Simulation summary

formula	method	result
cubic TaIr3(111)/rhombohedral LaAlO3(0001) junction, coincidence cell 3	r2SCAN+rVV10	shortest nearest-neighbour distance across the interface 1.97 Å; interface dipole 2.20 eV
hexagonal YCu5(10-10)/orthorhombic AlGaN2(100) [wurtzite (11-20)] junction, coincidence cell 4	r2SCAN+rVV10	shortest nearest-neighbour distance across the interface 2.02 Å; interface dipole -1.22 eV
hexagonal Ru(10-11)/cubic MgO(100) junction, coincidence cell 2	r2SCAN+rVV10	shortest nearest-neighbour distance across the interface 2.39 Å; interface dipole 1.96 eV
Fm-3m Pt(111) on Fm-3m Li2Te(111)	r2SCAN+rVV10	shortest nearest-neighbour distance across the interface 2.40 Å; interface dipole 2.92 eV
cubic Rh(110)/hexagonal Nb3Te4(10-10) junction	r2SCAN+rVV10	shortest nearest-neighbour distance across the interface 2.59 Å
Fm-3m Au(111) on F-43m GaSb(111)A	r2SCAN+rVV10	shortest nearest-neighbour distance across the interface 2.67 Å; interface dipole 1.17 eV
tetragonal NbAs(101)/cubic GaSb(110) junction	r2SCAN+rVV10	shortest nearest-neighbour distance across the interface 2.56 Å; interface dipole 0.329 eV
tetragonal Ba2Nb5O9(001)/tetragonal BaTiO3(100) junction	r2SCAN+rVV10	shortest nearest-neighbour distance across the interface 2.15 Å; interface dipole -1.95 eV
monoclinic CuAl(11-2)/cubic NaBr(100) junction	r2SCAN+rVV10	shortest nearest-neighbour distance across the interface 2.53 Å; interface dipole 1.01 eV
orthorhombic Co2Si(100)/cubic CaTe(100) junction	r2SCAN+rVV10	shortest nearest-neighbour distance across the interface 2.53 Å; interface dipole 0.803 eV
cubic LaMg3(111)/hexagonal WS2(0001) junction	r2SCAN+rVV10	shortest nearest-neighbour distance across the interface 2.94 Å; interface dipole -1.84 eV
Fm-3m Pt(100) on Cmcm YGe3(010)	r2SCAN+rVV10	shortest nearest-neighbour distance across the interface 2.53 Å; CPD 0.761 eV
orthorhombic SrNbO3(010)/orthorhombic SrHfO3(010) junction	r2SCAN+rVV10	shortest nearest-neighbour distance across the interface 2.04 Å; interface dipole 1.49 eV
tetragonal HfSiS(001)/cubic LiCl(100) junction	r2SCAN+rVV10	shortest nearest-neighbour distance across the interface 2.49 Å; interface dipole 0.679 eV
cubic V(110)/trigonal Mg3Sb2(0001) junction	r2SCAN+rVV10	shortest nearest-neighbour distance across the interface 2.66 Å; interface dipole 2.16 eV
Fm-3m Au(111) on P42/mnm SnO2(100), fit 3	r2SCAN+rVV10	shortest nearest-neighbour distance across the interface 2.28 Å; interface dipole -1.04 eV